{"compound": "Mn₂MoO₄ (manganese molybdenum oxide)", "space_group": "No. 15", "method": "r²SCAN+U", "largest atom-resolved magnetic moment [Bohr magnetons]": 4.13, "μ0M [T]": 0.00, "energy of the lowest non-ferromagnetic order relative to the ferromagnetic state [meV per magnetic atom]": -51}
{"compound": "MnB₂O₄", "space_group": "No. 4", "system": "double counting: following, kelvin: 600", "method": "PBEsol+DMFT at 600 K", "share of the density of states projected onto magnetic ions at the poorer gap edge in dynamical mean-field theory (0 if there is no gap or a wide band sets it) [%]": 0.0, "site-averaged persistent magnetic moment μ_Mn in DMFT [Bohr magnetons]": 4.9}
{"compound": "RbIn2Cl2F5", "space_group": "I4/mmm", "method": "r²SCAN+rVV10", "theoretical Eg [eV]": 2.28}
{"compound": "Zr₂OsPtSb₂ (zirconium osmium platinum antimonide)", "space_group": "No. 31", "method": "r²SCAN+D3", "density ρ [g/cm³]": 10.61, "formation energy ΔEcp relative to the most competing phases [meV atom⁻¹]": -151}